Calculated properties

[HSE06] interstitial H near the interface of SiO2 on relaxed Si0.25Ge0.75(001), 0.6 Å into the Si0.25Ge0.75 from interface 2, bonded to 2 Si at charge +1, bonded to 1 Si at charge -1 (remark: one site in one model; shallow levels aren't counted; its rebonding leaves an atom further out short of a bond): equilibrium trap charge state with the Fermi level at Ev of Si0.25Ge0.75 = 1 e, charge state with the lowest formation energy for EF at the CBM of Si0.25Ge0.75 = -1 e